formula; case; functional; remark; result
Nb + Rh system (two neutral atoms in free space); lowest electronic state found, spin-unrestricted; scalar-relativistic ωB97M-V; unlike r2SCAN's; "number of unpaired electrons (n_α − n_β) at r = 0.45 Å 2; number of unpaired electrons (n_α − n_β) at r = 0.5 Å 2; number of unpaired electrons (n_α − n_β) at r = 0.6 Å 2"
Li + Ca system (two neutral atoms in free space); lowest electronic state found, spin-unrestricted; scalar-relativistic ωB97M-V; unlike r2SCAN's; "number of unpaired electrons (n_α − n_β) at r = 0.7 Å 1; number of unpaired electrons (n_α − n_β) at r = 1.1 Å 1; number of unpaired electrons (n_α − n_β) at r = 1.2 Å 1; number of unpaired electrons (n_α − n_β) at r = 1.3 Å 1; number of unpaired electrons (n_α − n_β) at r = 1.4 Å 1; number of unpaired electrons (n_α − n_β) at r = 1.5 Å 1"
Sc + Zn system (two neutral atoms in free space); lowest electronic state found, spin-unrestricted; scalar-relativistic r2SCAN; -; "number of unpaired electrons (n_α − n_β) at r = 0.2 Å 3; number of unpaired electrons (n_α − n_β) at r = 0.25 Å 3; number of unpaired electrons (n_α − n_β) at r = 0.3 Å 3; number of unpaired electrons (n_α − n_β) at r = 0.35 Å 1; number of unpaired electrons (n_α − n_β) at r = 0.4 Å 1; number of unpaired electrons (n_α − n_β) at r = 0.45 Å 3"
In + Lu system (two neutral atoms in free space); lowest electronic state found, spin-unrestricted; scalar-relativistic r2SCAN; -; "number of unpaired electrons (n_α − n_β) at r = 0.9 Å 4; number of unpaired electrons (n_α − n_β) at r = 1 Å 4; number of unpaired electrons (n_α − n_β) at r = 1.1 Å 4; number of unpaired electrons (n_α − n_β) at r = 1.2 Å 4; number of unpaired electrons (n_α − n_β) at r = 1.3 Å 4; number of unpaired electrons (n_α − n_β) at r = 1.4 Å 4"
an isolated pair of neutral Zn and Ge atoms; lowest electronic state found, spin-unrestricted; scalar-relativistic r2SCAN; -; "number of unpaired electrons (n_α − n_β) at r = 0.25 Å 0.00; number of unpaired electrons (n_α − n_β) at r = 0.3 Å 0.00; number of unpaired electrons (n_α − n_β) at r = 0.35 Å 2; number of unpaired electrons (n_α − n_β) at r = 0.4 Å 2; number of unpaired electrons (n_α − n_β) at r = 0.45 Å 2; number of unpaired electrons (n_α − n_β) at r = 0.5 Å 0.00"
an isolated pair of neutral K and Sn atoms; lowest electronic state found, spin-unrestricted; scalar-relativistic r2SCAN; -; "number of unpaired electrons (n_α − n_β) at r = 2 Å 1; number of unpaired electrons (n_α − n_β) at r = 2.2 Å 3; number of unpaired electrons (n_α − n_β) at r = 2.4 Å 3; number of unpaired electrons (n_α − n_β) at r = 2.6 Å 3; number of unpaired electrons (n_α − n_β) at r = 2.8 Å 3"
I + Ir system (two neutral atoms in free space); lowest electronic state found, spin-unrestricted; scalar-relativistic r2SCAN; -; "number of unpaired electrons (n_α − n_β) at r = 0.4 Å 2; number of unpaired electrons (n_α − n_β) at r = 0.45 Å 0.00; number of unpaired electrons (n_α − n_β) at r = 0.5 Å 0.00; number of unpaired electrons (n_α − n_β) at r = 0.6 Å 2; number of unpaired electrons (n_α − n_β) at r = 0.7 Å 0.00; number of unpaired electrons (n_α − n_β) at r = 0.8 Å 0.00"
an isolated pair of neutral I and Lu atoms; lowest electronic state found, spin-unrestricted; scalar-relativistic r2SCAN; spin-contaminated, so the true ground state's may differ; "number of unpaired electrons (n_α − n_β) at r = 0.4 Å 0.00; number of unpaired electrons (n_α − n_β) at r = 1.2 Å 0.00; number of unpaired electrons (n_α − n_β) at r = 1.3 Å 0.00; number of unpaired electrons (n_α − n_β) at r = 1.4 Å 2"
Ca + Ti system (two neutral atoms in free space); lowest electronic state found, spin-unrestricted; scalar-relativistic Hartree-Fock; unlike r2SCAN's; "number of unpaired electrons (n_α − n_β) at r = 0.9 Å 2; number of unpaired electrons (n_α − n_β) at r = 2 Å 2"
an isolated pair of neutral Mo and Tc atoms; lowest electronic state found, spin-unrestricted; scalar-relativistic Hartree-Fock; unlike r2SCAN's; number of unpaired electrons (n_α − n_β) at r = 0.45 Å 5
an isolated pair of neutral H and Y atoms; lowest electronic state found, spin-unrestricted; scalar-relativistic LDA; unlike r2SCAN's; "number of unpaired electrons (n_α − n_β) at r = 0.1 Å 2; number of unpaired electrons (n_α − n_β) at r = 0.125 Å 2; number of unpaired electrons (n_α − n_β) at r = 0.15 Å 2; number of unpaired electrons (n_α − n_β) at r = 0.2 Å 2; number of unpaired electrons (n_α − n_β) at r = 0.25 Å 2; number of unpaired electrons (n_α − n_β) at r = 0.3 Å 2"
Se + Re system (two neutral atoms in free space); lowest electronic state found, spin-unrestricted; scalar-relativistic CCSD(T); unlike r2SCAN's; "number of unpaired electrons (n_α − n_β) at r = 1.8 Å 1; number of unpaired electrons (n_α − n_β) at r = 2 Å 3"
an isolated pair of neutral K and Ag atoms; lowest electronic state found, spin-unrestricted; scalar-relativistic r2SCAN; spin-contaminated, so the true ground state's may differ; "number of unpaired electrons (n_α − n_β) at r = 0.4 Å 0.00; number of unpaired electrons (n_α − n_β) at r = 0.45 Å 0.00"
an isolated pair of neutral Hf and Ir atoms; lowest electronic state found, spin-unrestricted; scalar-relativistic Hartree-Fock; unlike r2SCAN's; "number of unpaired electrons (n_α − n_β) at r = 0.6 Å 3; number of unpaired electrons (n_α − n_β) at r = 1 Å 3; number of unpaired electrons (n_α − n_β) at r = 1.1 Å 3"
Na + La system (two neutral atoms in free space); lowest electronic state found, spin-unrestricted; scalar-relativistic r2SCAN; -; "number of unpaired electrons (n_α − n_β) at r = 0.2 Å 2; number of unpaired electrons (n_α − n_β) at r = 0.25 Å 2; number of unpaired electrons (n_α − n_β) at r = 0.3 Å 2; number of unpaired electrons (n_α − n_β) at r = 0.35 Å 2; number of unpaired electrons (n_α − n_β) at r = 0.4 Å 2; number of unpaired electrons (n_α − n_β) at r = 0.45 Å 2"
Kr + Ba system (two neutral atoms in free space); lowest electronic state found, spin-unrestricted; scalar-relativistic LDA; unlike r2SCAN's; "number of unpaired electrons (n_α − n_β) at r = 1.3 Å 2; number of unpaired electrons (n_α − n_β) at r = 1.6 Å 0.00"